transition-state theory on ωB97M-V//r2SCAN+rVV10 run on amorphous SiO2 with 4.1 OH per 100 Å² of surface, HfCl4 adsorbed on a full inhibitor layer of dichlorodimethylsilane (bound by SiMe2Cl2 + H* → SiC2H6Cl* + HCl; 2.8 per nm²), 1.45 nm² cell (remark: not checked against measurements; one patch of a glass that a learned potential made; the slab has a lower form; with estimated vibrations) finished: log10 of the rate constant of molecular desorption in s⁻¹ (150 °C) = 10.7, log10 of the rate constant of molecular desorption in s⁻¹ (250 °C) = 12.1, log10 of the rate constant of molecular desorption in s⁻¹ (350 °C) = 13.0
transition-state theory on rev-vdW-DF2//r2SCAN+rVV10 run on amorphous Al2O3 with 7.2 OH per 100 Å² of surface, W(CO)6 adsorbed on a full inhibitor layer of aniline (bound by aniline + OH* → C6H6N* + H2O; 4.5 per nm²), less one molecule per cell,, 1.11 nm² cell (remark: not checked against measurements; one patch of a glass that a learned potential made; the slab has a lower form; with estimated vibrations) finished: log10 of the rate constant of molecular desorption in s⁻¹ (150 °C) = 12.9